DFT results

r2SCAN run on SrCa2Mg9 (R-3m) finished: interband ε2 (0.5 eV) = 66, interband ε2 (0.75 eV) = 67, interband ε2 (1 eV) = 41, interband ε2 (1.25 eV) = 23, interband ε2 (1.5 eV) = 13, interband ε2 (2 eV) = 10